First-principles data

Q: What does r2SCAN+rVV10//rev-vdW-DF2 give for Ru(CO)* on CO-precovered Ru(0001), 7.9 CO nm⁻² (in-plane cell area 1.02 nm²) (remark: the same calculation in rev-vdW-DF2 missed its lab check on clean surfaces; an adsorbed state may be short-lived)?
A: The formation energy taking Ru(s), CH4(g), H2O(g) and H2(g) as the reference states is 3.23 eV and the change in adsorbate binding energy from the clean surface (positive = weakened, negative = strengthened) is 0.79 eV.